Compound  Space group  Theory  Formation energy [eV atom⁻¹]
Tl3AsS4  Pnma  LDA  -0.25